gas-phase dissociative electron attachment e⁻ + InMe3(NHMe2) → InMe2(NHMe2) + CH3⁻ by r2SCAN-D4//ωB97X-D3(BJ) (remark: not checked against measurements) => 0 K thermochemical threshold energy 2.68 eV